DFT results

1. monoclinic Mo₂FeS₄ in C2/c: r2SCAN and HSE06 static relative permittivity 18
2. triclinic Li₂Rb₂GeO₄ in P1̄: DFT-r2SCAN static relative permittivity 8
3. NiIrSbO6 in P42nm: r2SCAN+U and HSE06 static relative permittivity 15
4. Rb4CuSi2O7 in P-1: r2SCAN and HSE06 static relative permittivity 6
5. HgZn3Te4 in Pmn21: r2SCAN and r2SCAN+rVV10 static relative permittivity 12
6. triclinic LaCuFeO₆ in P1: r2SCAN+U and HSE06 static relative permittivity 11
7. MgHfN2 in R-3m: DFT-r2SCAN static relative permittivity 43
8. orthorhombic LiSiB₆ in Cmce: DFT-r2SCAN static relative permittivity 11
9. tetragonal InAgGeTe₄ in I4̄: r2SCAN and r2SCAN+rVV10 static relative permittivity 14
10. orthorhombic AgCs₂I₃ in Pnma: r2SCAN and r2SCAN+rVV10 static relative permittivity 5
11. cubic RuScBa₂O₆ in Fm3̄m: r2SCAN and HSE06 static relative permittivity 30
12. Zn3GaAlSe6 in R3: DFT-r2SCAN static relative permittivity 9
13. NiScAlO4 in Imma: r2SCAN+U and HSE06 static relative permittivity 11
14. trigonal InGeAsS in P3m1: r2SCAN and r2SCAN+rVV10 static relative permittivity 11
15. CaTiSi2O7 in C2: DFT-r2SCAN static relative permittivity 16
16. tetragonal Sn₂TiO₄ in P4₂/mbc: DFT-r2SCAN static relative permittivity 101
17. Al2GeO4(OH)2 in C2/c: DFT-r2SCAN static relative permittivity 8
18. C40 CrSi₂ in P6₂22: DFT-r2SCAN static relative permittivity 54
19. LaCu2InO4 in P-3m1: DFT-r2SCAN static relative permittivity 11
20. monoclinic Pb₃As₂O₈ in P2₁/c: DFT-r2SCAN static relative permittivity 30
21. cubic Cr₄AlCuSe₈ in F4̄3m: r2SCAN and HSE06 static relative permittivity 11
22. Ba3CaPdO6 in R-3c: DFT-r2SCAN static relative permittivity 14
23. triclinic NbNiLaBaO₆ in P1: r2SCAN+U and HSE06 static relative permittivity 32
24. cubic Fe₂Mn₃Ge₃O₁₂ in Ia3̄d: r2SCAN+U and HSE06 static relative permittivity 19